We ran Stillinger-Weber (force field) on rhombohedral ordered HgSe0.8Te0.2 in No. 160 and found that its bulk modulus B is 49 GPa. When cubic CO2 in No. 205 (under 3 GPa) is calculated with DD-RSH-CAM, the calculated lowest direct bandgap is 12.45 eV. When ZrO2 in Pca21 (+3% biaxial strain in the (010) plane) is calculated with HSE06 (remark: doubtful: two programs disagree under PBEsol), the ΔE vs. the undeformed cell is 20.40 meV/atom. When trigonal Be4Hg2Se3Te3 in No. 156 is calculated with HSE06, the ρ is 6.213 g/cm³, the average distance from each atom to its closest neighbor is 2.387 angstrom, the cell parameter a is 4.022 angstrom, the c is 20.16 angstrom and the ⟨dNN⟩ (Hg site, 4-fold coordination) is 2.684 angstrom. We ran GW (G₀W₀@HSE06) on monoclinic Ge2H7NS in No. 9 and found that its calculated lowest direct bandgap is 5.146 eV. We ran r²SCAN on tetragonal InNi5P in No. 123 and found that its mean atomic volume is 12.1 A^3/atom. When K2GeBr3Cl2I in Cm is calculated with HSE06, the calculated bandgap energy is 1.84 eV. We ran GGA-PBEsol on hexagonal BaNiO3 in No. 186 (+1.5% (0001) biaxial strain) and found that its ΔE vs. the undeformed cell is 3.508 meV/atom and its mean in-plane stress σ∥ (positive = tensile) is 3.053 GPa. When monoclinic Bi2O10Te3 in No. 15 (-2.25% (001) biaxial strain) is calculated with GGA-PBEsol, the mean atomic volume is 15.3 A^3/atom. We ran BLYP on hexagonal HgSe in No. 186 (with the lattice vectors of HgS) and found that its calculated bandgap energy is 0.00 eV. Experiment gives unstrained HgSe (F-43m) a band gap of 0.0 eV (zero-gap material). We ran MACE-MPA-0 (machine-learned potential) on tetragonal Hf7Si in No. 139 and found that its lowest optical phonon frequency at Γ (imaginary shown as negative) is -67.64 cm⁻¹. When orthorhombic HgPbTe2 in No. 38 is calculated with HSE06 (remark: doubtful: it includes the strain energy of another functional's geometry), the E_f is -0.15 eV/atom. We ran r2SCAN+D3(BJ) on triclinic C4H6Cl10Ge4 in No. 2 (with the lattice vectors of C4H6Cl10Si4) and found that its calculated lowest direct bandgap is 4.401 eV. We ran GGA-PBEsol on tetragonal AsB4Mo10P in No. 97 (under uniaxial strain of +1% in the [100] direction) and found that its density of states N(E) averaged over approximately EF ± 0.4 eV is 0.668 states/eV per atom, its ΔE vs. the undeformed cell is 1.280 meV/atom and its uniaxial stress (tension positive) is 3.157 GPa. We ran GGA-PBEsol on MnNi5Pd2 in I4/mmm and found that its mean atomic volume is 11.7 A^3/atom. We ran r²SCAN on a sheet of Mo2S2SeTe (+2.4% biaxial strain in its plane) (remark: doubtful) and found that its E_vac − E_CBM is 4.75 eV. When tetragonal Al4Co2RhRu in No. 139 (+1.5% (001) biaxial strain) is calculated with r²SCAN, the mean atomic volume is 12.5 A^3/atom. We ran LDA on Sn2H2Cl4 in P21/c (remark: doubtful: it relaxed to a cell whose proportions differ from the given one's by over 8%) and found that its mean atomic volume is 21.4 A^3/atom. When triclinic C10H10Cl2CdN6O2 in No. 2 ((001) biaxial strain, ε∥ = +2.4%, ε⊥ = 0) is calculated with HSE06+D3, the calculated lowest direct bandgap is 3.982 eV. We ran HSE06 on tetragonal Ag3O4P in No. 121 and found that its calculated bandgap energy is 1.69 eV. We ran PBEsol+D3(BJ) on trigonal CdHgSSe in No. 156 ((0001) biaxial strain, ε∥ = -2.4%, ε⊥ = 0) and found that its ΔE vs. the undeformed cell is 12.88 meV/atom and its mean in-plane stress σ∥ (positive = tensile) is -3.400 GPa. When monoclinic BaS6 in No. 15 is calculated with HSE06, the calculated lowest direct bandgap is 1.824 eV. We ran r²SCAN on tetragonal Na2S4SnZn in No. 121 and found that its me* is 0.28 m0. We ran GLLB-SC on Na2Ta2Se3S in P3m1 (+2% biaxial strain in the (0001) plane) (remark: doubtful) and found that its me* is 0.35 m0.